Within PBEsol on HSE06 geometries, a defect pair of nitrogen-site carbon and aluminum-site titanium in wurtzite AlN (charge -1, spin 1/2, about Cs symmetry, nucleus: Al with 4 N at 1.85 to 1.91 Å, 3.14 Å from the atom with the most spin, mean of 2 alike) (remark: the isotropic part lacks core polarization) is found to have an isotropic ²⁷Al HFCC of 12.5 MHz and a ²⁷Al dipolar hyperfine coupling b (A<sub>∥</sub> = a<sub>iso</sub> + 2b) of 1.44 MHz.